Simulation summary

| compound | symmetry | case | functional | remark | result |
|---|---|---|---|---|---|
| α-quartz silica | - | C_O-F_O pair, net spin 1 μB at charge 0 and 0 μB at charge -1 | HSE06 + one-dimensional multiphonon theory | such values missed their lab check badly, and real capture can be far faster | direct multiphonon-emission cross section for conduction-band electron capture at 300 K, q = 0 4.9e-23 cm²; direct multiphonon-emission cross section for conduction-band electron capture at 150 K, q = 0 2.1e-23 cm²; direct multiphonon-emission cross section for conduction-band electron capture at 450 K, q = 0 2.1e-22 cm²; Cn (300 K, direct multiphonon capture, defect charge q = 0 before capture) 8.2e-16 cm³/s; apparent activation energy for thermally activated electron capture, from σn(T) near 300 K, capture at charge 0 0.07 eV |
| zinc-blende GaAs | F-43m | interstitial Ru, net spin 0 μB at charge +2 and 1 μB at charge +1 | HSE06 + one-dimensional multiphonon theory | other routes probably dominate; such values missed their lab check badly, and real capture can be far faster | hole trapping cross-section at 300 K, direct multiphonon mechanism, trap charge +1 before capture 8e-19 cm²; hole trapping cross-section at 150 K, direct multiphonon mechanism, trap charge +1 before capture 6.3e-19 cm²; hole trapping cross-section at 450 K, direct multiphonon mechanism, trap charge +1 before capture 8e-19 cm²; hole capture coefficient Cp at 300 K by direct multiphonon capture, initial charge state +1 1.2e-11 cm³/s; thermal activation energy of σp near 300 K, hole capture by the defect in charge state +1 0.00 eV |
| silicon | - | Pt_Si-F_i pair, net spin 0 μB at charge +1 and 1 μB at charge 0, in a metastable form at charge +1 | r²SCAN + one-dimensional multiphonon theory with HSE06 coupling | from an extrapolated curve; other routes probably dominate; such values missed their lab check badly, and real capture can be far faster | direct multiphonon-emission cross section for conduction-band electron capture at 300 K, q = +1 2.5e-17 cm²; hole trapping cross-section at 300 K, direct multiphonon mechanism, trap charge 0 before capture 6e-18 cm² |
| InGaZnO4 | P2/m | Sn on Ga's site next to W on In's site, with its cations ordered, on the In site with 6 O neighbours at a mean 2.19 Å, net spin 1 μB at charge +3 and 2 μB at charge +2 | HISS + one-dimensional multiphonon theory with HSE06 coupling | the same atoms are lower as another defect; the pair isn't bound at some charges; from an extrapolated curve; other routes probably dominate; such values missed their lab check badly, and real capture can be far faster | direct multiphonon-emission cross section for conduction-band electron capture at 300 K, q = +3 1.3e-15 cm² |